When Mo2W4VTa (P-4m2) is calculated with DFT (PBEsol), the DOS within ~0.2 eV of EF is 0.423 states/eV per atom.

We ran r2SCAN+rVV10 on Ti3VC2Ge2 (P3m1) and found that its DOS within ~0.2 eV of EF is 0.557 states/eV per atom.

When Ru3LuB2 (P6/mmm) is calculated with optB88-vdW, the DOS within ~0.2 eV of EF is 0.612 states/eV per atom.

When WNbB2 (Amm2) is calculated with DFT (r2SCAN), the DOS within ~0.2 eV of EF is 0.353 states/eV per atom, the mean magnitude of the group velocity on the Fermi surface is 6.151 10⁵ m/s, the free-carrier plasma energy averaged over all directions is 6.218 eV and the direction-averaged resistivity scaling figure of merit (ρ0λ) is 9.178 10⁻¹⁶ Ω m².